Computed values

Task: estimate the optB88-vdW//rev-vdW-DF2 result for the reaction Rh(Me-amd)(CO)2* → Rh(Me-amd)(CO)* + CO* on Rh(111) precovered with 23.5 B per nm² (1.57 nm² cell, Me-amd: N,N'-dimethylacetamidinate) (remark: the same calculation in rev-vdW-DF2 missed its lab check on clean surfaces' barriers; the surface itself rearranges; an adsorbed state may be short-lived; the layer has a lower arrangement that the search missed; the search may have missed a lower arrangement of the layer).
Answer: activation barrier from the adsorbed reactant 1.40 eV

Q: What does rev-vdW-DF2 give for the reaction SiH2I2* → SiHI2* + H* on Ni-terminated δ-Ni2Si(100) (axes b < a < c) precovered with 22.9 Ni per nm² (1.05 nm² cell) (remark: this method missed its lab check on clean surfaces' barriers; it may split as it lands; the saddle is mainly another motion than the bond's breaking; further bonds break past the saddle)?
A: The activation barrier from the adsorbed reactant is 0.05 eV.

Task: estimate the r2SCAN+rVV10//rev-vdW-DF2 result for the reaction Ni(dmap)2* → Ni(CH3N(CH3)CH2C(CH3)O)(dmap)* + H* on Al/Ni-terminated NiAl(110) precovered with 1.8 CH3CH(CH2)CH3 per nm² (1.64 nm² cell, dmap: 1-dimethylamino-2-propoxide) (remark: the same calculation in rev-vdW-DF2 missed its lab check on clean surfaces' barriers; the barrier may be far too high, as the path may not begin at the reactant's lowest pose).
Answer: activation barrier from the adsorbed reactant 1.46 eV and energy of the transition state less that on the clean surface, both relative to the gas 0.26 eV

Task: estimate the RPBE//rev-vdW-DF2 result for the surface reaction CCCHCCF₂* → CCCHCCF* + F* over θ-CuAl₂(101) (Al/Cu termination) (remark: the saddle has no imaginary mode on a rigid slab).
Answer: activation barrier from the adsorbed reactant 0.55 eV

Task: estimate the optB88-vdW//rev-vdW-DF2 result for the bond-breaking step MoCl₅* → MoCl₄* + Cl* on aluminum-precovered molybdenum (321), 5.4 Al nm⁻² (1.11 nm² of surface per periodic cell) (remark: the same calculation in rev-vdW-DF2 missed its lab check on clean surfaces' barriers; it may split as it lands).
Answer: activation barrier from the adsorbed reactant 0.08 eV

Task: estimate the r2SCAN+rVV10//rev-vdW-DF2 result for the dissociation of adsorbed SiI₂ into adsorbed SiI and I on the Co/Si-terminated CoSi₂(110) surface (remark: the same calculation in rev-vdW-DF2 missed its lab check; an adsorbate has partly split).
Answer: activation barrier from the adsorbed reactant 0.16 eV

Task: estimate the r2SCAN+rVV10//rev-vdW-DF2 result for the reaction CH3OH* → CH3* + OH* on Ru(0001) precovered with 5.9 CH3 per nm² (1.02 nm² of surface per periodic cell) (remark: the same calculation in rev-vdW-DF2 missed its lab check on clean surfaces' barriers).
Answer: activation barrier from the adsorbed reactant 1.66 eV, reverse activation barrier from the separately adsorbed products 2.37 eV, energy of the transition state relative to the gas-phase reactant 1.09 eV and energy of the transition state less that on the clean surface, both relative to the gas 0.18 eV

Q: What does RPBE//rev-vdW-DF2 give for the reaction Ti(CH3)Cl3* → Ti(CH3)Cl2* + Cl* on Si/Ti-terminated Ti5Si3(0001) (remark: the program warned about an electronic state; it probably has a faster way to split)?
A: The activation barrier from the adsorbed reactant is 0.17 eV and the energy of the transition state relative to the gas-phase reactant is -1.22 eV.

Task: estimate the rev-vdW-DF2 result for the decomposition of (CH₃)₃CNH₂* to CH₃C(CH₂)(CH₃)NH₂* + H* over Ir(111) in the presence of coadsorbed cyclopentadienyl (Cp) at 1.9 nm⁻² (1.61 nm² of surface per periodic cell) (remark: this method missed its lab check on clean surfaces' barriers; the layer has a lower arrangement that the search missed).
Answer: activation barrier from the adsorbed reactant 0.87 eV

Q: What does RPBE//rev-vdW-DF2 give for the reaction Al(N(CH3)2)2(Me-amd)* → Al(N(CH3)2)(Me-amd)* + N(CH3)2* on Al-terminated Ni2Al3(10-11) (Me-amd: N,N'-dimethylacetamidinate) (remark: the barrier may be far too high, as the path may not begin at the reactant's lowest pose)?
A: The activation barrier from the adsorbed reactant is 0.32 eV and the energy of the transition state relative to the gas-phase reactant is -0.45 eV.

Task: estimate the rev-vdW-DF2 result for the surface reaction SiCl₃(a) → SiCl₂(a) + Cl(a) on the Si termination of HfSi(210) (unit cell axes b < c < a) (remark: this method missed its lab check).
Answer: activation barrier from the adsorbed reactant 0.08 eV

Q: What does RPBE//rev-vdW-DF2 give for MoO₂Cl₂(ads) → MoOCl₂(ads) + O(ads) on Si-terminated tetragonal MoSi₂(112), CH₃-precovered at 6.5 nm⁻² (1.24 nm² of surface per periodic cell) (remark: the surface itself rearranges; the layer rearranges into a higher form than its reference, and a lower one may exist; it may split as it lands; the layer has a lower arrangement that the search missed; may include a further rebuilding of the surface)?
A: The activation barrier from the adsorbed reactant is 0.56 eV.

Q: What does r2SCAN+rVV10//rev-vdW-DF2 give for the reaction NiCp(NO)* → Ni(cyclo[CCHCHCHCH])(NO)* + H* on Ni/Si-terminated NiSi(111) precovered with 1.9 (Cp) per nm² (1.54 nm² of surface per periodic cell) (remark: the same calculation in rev-vdW-DF2 missed its lab check on clean surfaces' barriers)?
A: The activation barrier from the adsorbed reactant is 1.47 eV and the energy of the transition state relative to the gas-phase reactant is -1.53 eV.

Q: What does rev-vdW-DF2 give for the reaction PH* → H* + P* on Al/Cu-terminated η2-CuAl(001) (axes b < c < a) (remark: this method missed its lab check)?
A: The activation barrier from the adsorbed reactant is 0.48 eV.

Q: What does optB88-vdW//rev-vdW-DF2 give for the reaction RuCl2(CO)3* → RuCl(CO)3* + Cl* on Al-terminated RuAl(100) precovered with 5.6 CH3 per nm² (1.07 nm² cell) (remark: the same calculation in rev-vdW-DF2 missed its lab check on clean surfaces' barriers; the layer rearranges into a higher form than its reference, and a lower one may exist)?
A: The activation barrier from the adsorbed reactant is 0.51 eV.

Q: What does RPBE//rev-vdW-DF2 give for the reaction Ti(N(CH3)2)2Cl2* → Ti(N(CH3)2)Cl2* + N(CH3)2* on Al-terminated γ-TiAl(110) precovered with 17.5 Al per nm² (1.37 nm² of surface per periodic cell) (remark: the reactant is unbound in this method, so this means little)?
A: The activation barrier from the adsorbed reactant is 0.25 eV.